Computed values

Q: What does RPBE give for a Ge2 Ni1 Pd1(100) slab in Pmn2_1 (7.1 Å film) (remark: doubtful: it includes the strain energy of another functional's geometry)?
A: The surface energy is 1.03 J/m².